First-principles data

GGA-PBEsol gives Mn₂Fe₅Al intermetallic (space group #139) a density of states within about 0.2 eV of the Fermi level of 1.234 states/eV per atom, a shear modulus (Hill average) of 84.67 GPa, a Young's modulus (Hill average) of 224.1 GPa, an elastic constant C11 of 365.5 GPa, an elastic constant C12 of 72.50 GPa and an elastic constant C13 of 197.9 GPa.